DFT results

[HSE06 hybrid DFT] Al2As3In4P3 in #156, fixed In4Ga2P3As3 cell: computed E_g^dir = 1.333 eV
[r2SCAN meta-GGA] C5MoTa3V in #8: volumetric mass density = 11.72 g/cm3, mean nearest-neighbour (NN) spacing = 2.143 Å, cell length a = 9.817 Å, b lattice parameter = 4.385 Å, lattice parameter c = 6.958 Å, angle β between the conventional lattice vectors a and c = 134.8 degrees
[DFT (PBEsol)] Se8SiV4 in #216: net magnetization = 0.3 μB/atom
[DFT (PBEsol)] AlGaS2Te in #25, shear strain of +3% between the [100] and [001] directions: ΔE vs. the undeformed cell = 1.500 meV per atom, shearing stress (τ) = 0.635 GPa